Simulation summary

initially bare monoclinic WO3(001), after replacing 1.8 O per nm² by 2 Cl each, 1.08 nm² cell
functional: HSE06//r2SCAN+rVV10
shift of the vacuum level from the unmodified surface (against the potential deep in the slab): 0.39 eV

SrO-terminated, hydroxylated and reconstructed tetragonal SrTiO<sub>3</sub>(001) surface with two-Sr-bridging OH and lattice OH, after exchanging 3.3 OH per nm² for Br, 1.21 nm² slab cell
functional: HSE06//r2SCAN+rVV10
shift of the vacuum level from the unmodified surface (against the potential deep in the slab): 2.91 eV

hydroxylated (001)-oriented monoclinic ZrO<sub>2</sub> with 7.5 bridging OH nm⁻², plus 0.9 adsorbed HF nm⁻², 1.07 nm² slab cell
functional: r2SCAN+rVV10
shift of the vacuum level from the unmodified surface (against the potential deep in the slab): 0.06 eV

Ge(100)(2×1)-H (one H atop each dimer atom) with 0.8 Br per nm² substituted for H, 1.28 nm² slab cell
functional: rev-vdW-DF2//r2SCAN+rVV10
remark: r2SCAN+rVV10 missed its lab check on level shifts
shift of the vacuum level from the unmodified surface (against the potential deep in the slab): 0.28 eV

fluorinated anatase TiO<sub>2</sub>(101) with 5.2 terminal and 5.2 bridge-bonded F/nm², after 2:1 F-for-O substitution at 2.6 O/nm², 1.16 nm² slab cell
functional: HSE06//r2SCAN+rVV10
remark: a rebuilt layer, which a real surface needn't reach
shift of the vacuum level from the unmodified surface (against the potential deep in the slab): -0.08 eV

initially clean rutile SnO<sub>2</sub>(110) with 1.6 adsorbed HBr molecules per nm², 1.29 nm² slab cell
functional: HSE06//r2SCAN+rVV10
remark: sensitive to the slab's thickness
shift of the vacuum level from the unmodified surface (against the potential deep in the slab): -0.12 eV

AlN(0001) with three F for every four top Al atoms, after adsorption of 6.0 HF per nm², 1.00 nm² slab cell
functional: r2SCAN+rVV10
remark: a rebuilt layer, which a real surface needn't reach; the polar slab has an unscreened field
shift of the vacuum level from the unmodified surface (against the potential deep in the slab): -0.25 eV

a rearranged form of fluorinated α-Al2O3(1-102), with terminal F and bridging F, after adsorbing 1.6 HF per nm², 1.22 nm² cell
functional: HSE06//r2SCAN+rVV10
remark: a rebuilt layer, which a real surface needn't reach
shift of the vacuum level from the unmodified surface (against the potential deep in the slab): 0.68 eV

β-Si<sub>3</sub>N<sub>4</sub>(0001) with 6.0 OH and 6.0 NH per nm², after replacing 2.0 OH per nm² by Br, 1.50 nm² slab cell
functional: rev-vdW-DF2//r2SCAN+rVV10
remark: the starting surface has a lower form
shift of the vacuum level from the unmodified surface (against the potential deep in the slab): -0.14 eV

NH<sub>2</sub>/NH<sub>3</sub>-terminated GaN(0001) (3:1, one ligand on every top Ga) after HF adsorption at 1.0 nm⁻², 1.05 nm² slab cell
functional: HSE06//r2SCAN+rVV10
remark: the polar slab has an unscreened field
shift of the vacuum level from the unmodified surface (against the potential deep in the slab): -0.12 eV

4H-SiC(0001) terminated by one H per top-layer Si atom, after adsorption of 12.2 H nm⁻², 0.98 nm² slab cell
functional: HSE06//r2SCAN+rVV10
remark: a rebuilt layer, which a real surface needn't reach; on the hexagonally stacked one of this polytype's two terraces; r2SCAN+rVV10 missed its lab check on level shifts
shift of the vacuum level from the unmodified surface (against the potential deep in the slab): -0.54 eV

initially unpassivated, dimerized diamond (100) in the symmetric (2×1) structure, after adsorbing 7.9 oxygen atoms per nm², 1.01 nm² slab cell
functional: HSE06//r2SCAN+rVV10
remark: a rebuilt layer, which a real surface needn't reach; r2SCAN+rVV10 missed its lab check on level shifts; r2SCAN+rVV10's magnetism here may be an artefact
shift of the vacuum level from the unmodified surface (against the potential deep in the slab): 1.95 eV

low quartz SiO<sub>2</sub>(0001) with 9.7 F per square nanometre plus 4.2 adsorbed HF per square nanometre, 1.44 nm² slab cell
functional: rev-vdW-DF2//r2SCAN+rVV10
remark: a rebuilt layer, which a real surface needn't reach
shift of the vacuum level from the unmodified surface (against the potential deep in the slab): 0.06 eV

a rearranged form of amorphous Ta2O5 with OH, after adsorbing 1.6 HCl per nm², 1.27 nm² cell
functional: rev-vdW-DF2//r2SCAN+rVV10
remark: one patch of a glass that a learned potential made; the starting surface has a lower form
shift of the vacuum level from the unmodified surface (against the potential deep in the slab): 0.75 eV

Br/GaAs(110) with 17.7 Br atoms nm⁻² adsorbed on the originally clean surface, 1.35 nm² slab cell
functional: r2SCAN+rVV10
remark: a lower structure may exist; a rebuilt layer, which a real surface needn't reach; this method missed its lab check on level shifts
shift of the vacuum level from the unmodified surface (against the potential deep in the slab): 0.57 eV

initially bare Si(100), with buckled dimers (p(2×2)), after adsorbing 13.5 S per nm², 1.18 nm² cell
functional: HSE06//r2SCAN+rVV10
remark: a rebuilt layer, which a real surface needn't reach; r2SCAN+rVV10 missed its lab check on level shifts
shift of the vacuum level from the unmodified surface (against the potential deep in the slab): 0.37 eV

hexagonal La<sub>2</sub>O<sub>3</sub>(0001) surface, bare to begin with, after 1.7 O per nm² were each replaced by 2 Br, 1.20 nm² slab cell
functional: RPBE//r2SCAN+rVV10
shift of the vacuum level from the unmodified surface (against the potential deep in the slab): 1.39 eV

surface obtained by adsorbing 6.2 HBr per nm² on the bare (111) face of bixbyite-structured Y<sub>2</sub>O<sub>3</sub>, 1.94 nm² slab cell
functional: RPBE//r2SCAN+rVV10
remark: a rebuilt layer, which a real surface needn't reach
shift of the vacuum level from the unmodified surface (against the potential deep in the slab): 1.19 eV

HBr-covered Cu<sub>2</sub>O(111) (7.3 HBr/nm², initially bare), 1.24 nm² slab cell
functional: r2SCAN+rVV10
remark: a rebuilt layer, which a real surface needn't reach
shift of the vacuum level from the unmodified surface (against the potential deep in the slab): 0.14 eV